Calculated properties

a cluster of 2 Co atoms on α-cristobalite SiO2(101) with 4.9 surface Cl per nm² (lowest-energy geometry found, no chemical reaction with the support) was studied in r2SCAN+rVV10 (remark: this method missed its lab check; an atom lies within the surface; includes the cost of raising sunken adatoms to the surface; rests on an intact structure that is metastable against reacting with the surface; the flat form may be barely stable, or a saddle), where its binding energy per atom against isolated adatoms (positive if bound) equals 0.66 eV and its energy to detach one atom as an isolated adatom equals 1.32 eV. Within r2SCAN + transition-state theory with a kT/h prefactor, a regular near-interface Hf-O bond for (100)-oriented orthorhombic Hf0.5Zr0.5O2 on amorphous Al2O3 (0.0 Å into the amorphous Al2O3 from interface 1, total charge 0, reaction: among the atoms of Hf-O + H2, a step that breaks Hf-O and H-H and forms Zr-H, Al-H and O-H) (remark: one path at one site in one model; a more direct path may be much lower; more than one step, with one saddle converged; not checked against measurements) is found to have a log10 of the zero-point-corrected forward rate per second (at 125 °C) of -13.1, a log10 of the zero-point-corrected forward rate per second (at 400 °C) of -2.3, a log10 of the zero-point-corrected reverse rate per second (at 125 °C) of -3.1 and a log10 of the zero-point-corrected reverse rate per second (at 400 °C) of 3.7. Within harmonic transition-state theory on RPBE//rev-vdW-DF2, surface reaction SiH3CH3* → CH3* + SiH3* over Si-terminated tetragonal MoSi2(112) pre-covered by 6.5 Br atoms per square nanometre (simulation cell of 1.24 nm² in the surface plane) (remark: the layer has a lower arrangement that the search missed; the surface itself rearranges; the layer rearranges into a higher form than its reference, and a lower one may exist) is found to have a log10 of the reaction probability per collision from the gas (300 °C, if the layer doesn't block it) of -37.2. Within HSE06 + one-dimensional multiphonon theory, the boron–vacancy pair in C [Fd-3m] (total magnetic moment 2 μB for q = -1 and 1 μB for q = -2) (remark: the pair isn't bound at some charges; from an extrapolated curve; other routes probably dominate; such values missed their lab check badly, and real capture can be far faster) is found to have a direct multiphonon capture cross-section at 300 K (electron capture at charge -1) of 2.2e-24 cm², a direct multiphonon capture cross-section at 450 K (electron capture at charge -1) of 1.9e-23 cm², a direct multiphonon capture coefficient at 300 K (electron capture at charge -1) of 3.8e-17 cm³/s and an activation energy of the capture cross-section near 300 K (electron capture at charge -1) of 0.12 eV. The recoil ejection of HfBr from the surface of hydroxylated monoclinic HfO2(-111), with 2.3 terminal OH and 2.3 bridging OH per nm², then modified (OH replaced by Br: 3.1 per nm²) (kick along the outward normal to the group HfBr as a whole with ligands that it shared with its neighbours, which has 5 Hf-O, 1 Hf-Br and 1 Br-Hf bonds to the surface and whose Hf lies 2.05 Å below the highest atom, 1.31 nm² cell at 0 K, one trajectory after a recoil of 23.82 eV, the departing fragment being the kicked atoms with any ligands that hung on them, less any that have broken away) was studied in r2SCAN molecular dynamics, where its kinetic energy of the departing fragment along the normal (at 127.3 fs) equals 1.51 eV, its kinetic energy of the departing fragment along the normal (at 182.8 fs) equals 0.65 eV, its kinetic energy of the departing fragment along the normal (at 238.3 fs) equals 1.87 eV and its kinetic energy of the departing fragment along the normal (at 284.8 fs) equals 1.90 eV. The reaction Si-H* + Ta(NtBu)(NEt2)3 → Si-Ta(NtBu)(NEt2)2* + HNEt2 (ligand exchange on a hydrogen-ended surface) on hydrogen-passivated Si(100)-2×1 surface with one H bonded to each dimer Si atom (periodic cell with a 1.18 nm² cross section) was studied in r2SCAN+rVV10 (remark: not checked against measurements), where its adsorption energy before reaction (negative if bound) equals -0.94 eV, its reaction energy (from the separated reactants to the separated products) equals -0.02 eV, its reaction energy (from the separated reactants to the separated products, at the best site found) equals -0.39 eV, its reaction energy (from the separated reactants to the adsorbed products, before desorption) equals -0.49 eV and its desorption energy of the gaseous product equals 0.48 eV. Within rev-vdW-DF2 + harmonic transition-state theory, outward diffusion of N at the Al-terminated NiAl(100) surface (1.5 N atoms/nm², from its most stable site up to 2.15 Å deep to that on the surface) (remark: not checked against measurements) is found to have a log10 of the rate constant in s⁻¹ (200 °C) of 10.8, a log10 of the rate constant in s⁻¹ (300 °C) of 11.2 and a log10 of the rate constant in s⁻¹ (400 °C) of 11.5. the intermediate in the aqueous cleavage of the Si-N bond of Si(OH)3-NHSiH3 (a cluster model of silicon nitride) by H3PO4 (4 further explicit waters, etchant at 1 mol/L, associative path; at this point: adduct) was studied in ωB97M-V/SMD//B3LYP-D4, where its Si-N Wiberg bond order (bond to the leaving group) equals 0.41, its intrinsic atomic orbital charge on the central Si equals 1.86 e and its intrinsic atomic orbital charge on the leaving N equals -0.93 e. A free-standing (111) nanofilm (thickness 1.13 nm) of Pt [Fm-3m] (thickness: 5 atomic layers, top-side adsorbate: ordered H at 7.5 atoms/nm², temperature: 300 K, transport direction: [1-21]) was studied in r2SCAN on rescaled PBEsol geometries (remark: not checked against measurements), where its ballistic conductance per width (Fermi level shifted by -0.2 eV) equals 24.2 G₀/nm, its ballistic conductance per width (Fermi level shifted by -0.1 eV) equals 25.3 G₀/nm, its ballistic conductance per width (Fermi level shifted by +0.1 eV) equals 19.8 G₀/nm and its ballistic conductance per width (Fermi level shifted by +0.2 eV) equals 17.6 G₀/nm. Carbon on the oxygen site adjacent to strontium on the zirconium site in monoclinic ZrO2 (charge +2, at a 3-fold site of O, C1 symmetry, local vibrational mode: the 2nd highest of 3, an asymmetric O-C-O stretch) was studied in r2SCAN (remark: the structure may be metastable in r2SCAN), where its share of the mode's kinetic energy (on the defect's C) equals 0.67, its share of the mode's kinetic energy (on an O 1.32 Å from the defect's C) equals 0.23 and its share of the mode's kinetic energy (on an O 1.30 Å from the defect's C) equals 0.08. Within HSE06, a Ga dangling bond back-bonded to three As atoms near the HfO2/GaAs(110) interface (1.0 Å into the GaAs from interface 1, the upper (110) face of GaAs against HfO2, total charge +1, reaction: Ga-H + H on an anion → bare Ga + H2) (remark: one path at one site in one model; not checked against measurements) is found to have a reverse barrier of 0.34 eV. an individual aluminum atom adsorbed on the (100) surface of copper under an equibiaxial compressive strain of 1.5% was studied in transition-state theory on r2SCAN+rVV10 (remark: not checked against measurements; the prefactor is assumed, and may be tenfold off), where its rate per path of exchange with a surface atom (25 °C) equals 0.019 s⁻¹, its rate per path of exchange with a surface atom (100 °C) equals 16 s⁻¹, its rate per path of exchange with a surface atom (250 °C) equals 34000 s⁻¹ and its rate per path of exchange with a surface atom (400 °C) equals 2.4e+06 s⁻¹.